Q: What does BEEF-vdW give for Tl2Po [P3] (remark: doubtful)?
A: The ΔHf is -0.24 eV atom⁻¹.

Q: What does GGA-PBEsol give for Sn2InTe4 [I-42d]?
A: The ΔHf is -0.20 eV atom⁻¹.